When a regular C-C bond near the interface of SiO2 on the polar faces of 4H-SiC (model 4) (1.1 Å into the 4H-SiC from interface 1, the Si face, (0001), of 4H-SiC against SiO2, total charge 0, reaction: C-C + H2S → C-SH + H-C) is calculated with HISS + transition-state theory with a kT/h prefactor (remark: one path at one site in one model; an end point may not be fully relaxed; more than one step, with one saddle converged; not checked against measurements), the log10(kf/s⁻¹) with zero-point energy correction at 125 °C is -29.0 and the log10(kf/s⁻¹) with zero-point energy correction at 400 °C is -11.7.